Computed values

Task: estimate the LAK ΔSCF on r²SCAN geometries result for an O atom (neighbours Ga at 1.83 Å (which has 4 O), Zn at 2.03 Å (4 O), In at 2.10 Å (5 O)) in amorphous InGaZnO4 of low density (5.24 g/cm³) (defect-free, quenched sample 1) (remark: not checked against measurements; a learned potential made the glass).
Answer: O 1s BE shift vs. mean O BE of the defect-free film -0.08 eV